Calculated properties

Compound  Method  Result
tetragonal CdSnP2(101)/tetragonal AgGaSe2(101) junction  r²SCAN+rVV10  potential energy step across the interfacial dipole layer -0.29 eV
tetragonal WSi2(101)/monoclinic B4C(010) junction  r²SCAN+rVV10  dipole potential step across the interface 0.14 eV
ZrS3/SnS2 van der Waals heterostructure  r²SCAN+rVV10  interlayer dipole step -0.064 eV
orthorhombic Pd3S(001)/hexagonal AlN(11-20) junction  r²SCAN+rVV10  dipole potential step across the interface 0.60 eV
α-SnWO4(010)/rhombohedral RhF3(01-12) junction  r²SCAN+rVV10  dipole potential step across the interface -3.28 eV
chalcopyrite MgGeP2(001)/tetragonal AlInP2(001) [zincblende (100)] junction, lattice match 2  r²SCAN+rVV10  potential energy step across the interfacial dipole layer -0.45 eV
tetragonal Pd4Se(100)/tetragonal AlGaAs2(100) [zincblende (110)] junction  r²SCAN+rVV10  dipole potential step across the interface 0.34 eV
WTe2 on PbI2  r²SCAN+rVV10  interlayer dipole step 0.019 eV